Calculated properties

At the r²SCAN level, the (010) surface of ZrIr (Cmcm) shows an E<sub>vac</sub> − E<sub>F</sub> of 3.84 eV.
According to r2SCAN+rVV10, the (110) Hf<sub>2</sub>Pt<sub>3</sub> surface (#139) has an E<sub>vac</sub> − E<sub>F</sub> of 4.42 eV.
At the r²SCAN level, the (110) CoMnP<sub>2</sub> surface (#26) shows an E<sub>vac</sub> − E<sub>F</sub> of 5.12 eV.
According to r²SCAN, the (010) GeHgNa surface (#14) has an E<sub>vac</sub> − E<sub>F</sub> of 3.59 eV.
According to r²SCAN, the (210) rock-salt InP surface (#225) has an E<sub>vac</sub> − E<sub>F</sub> of 4.66 eV. In experiments on InP (zincblende, F-43m), the work function is 4.65 eV (5e+15 carriers per cm³, 300 K, n-type, photoemission).
At the r²SCAN level, the (211) Nb<sub>3</sub>Si<sub>2</sub> surface (#127) shows an E<sub>vac</sub> − E<sub>F</sub> of 4.19 eV.
At the r²SCAN level, the (100) Ag<sub>3</sub>HfTe<sub>4</sub> surface (#215) shows an E<sub>vac</sub> − E<sub>F</sub> of 5.06 eV.
According to r²SCAN, the (201) Ho<sub>2</sub>InPd<sub>2</sub> surface (#127) has an E<sub>vac</sub> − E<sub>F</sub> of 3.62 eV.
According to PBEsol, the (100) surface of rock-salt HfN (Fm-3m) has an E<sub>vac</sub> − E<sub>F</sub> of 2.33 eV. When HfN (Fm-3m) is measured, the work function is 3.7 eV.
At the r²SCAN level, the (311) Bi<sub>2</sub>CaNa surface (#123) shows an E<sub>vac</sub> − E<sub>F</sub> of 2.90 eV.
At the r²SCAN level, the (11-23) HfNi<sub>6</sub>Si<sub>4</sub> surface (#166) shows an E<sub>vac</sub> − E<sub>F</sub> of 4.67 eV.
According to r2SCAN+rVV10, the (211) AuZr surface (#123) has an E<sub>vac</sub> − E<sub>F</sub> of 3.91 eV.